DFT results

Crystal; Case; Functional; Remark; Result
3-atom Nb nanocluster on a single-layer 1T-PtSe2 nanosheet; lowest-energy isomer identified, without surface reaction; r2SCAN+rVV10; "this method missed its lab check; rests on an intact structure that is metastable against reacting with the surface"; "E_f/atom, referenced to the bulk metal 2.43 eV; per-atom atomisation energy of the adsorbed cluster into gas-phase atoms, leaving the clean slab 4.33 eV"
gas-phase abstraction Ru(chd)(CO)3 + F → Ru(cyclo[CH2CHCHCHCHCH])(CO)3 + HF; chd: 1,3-cyclohexadiene; PBE0-D3(BJ)//ωB97X-D3(BJ); the same calculation in ωB97M-V missed its lab check on transition metals' reaction enthalpies; ΔH of reaction at 298 K -196.1 kJ/mol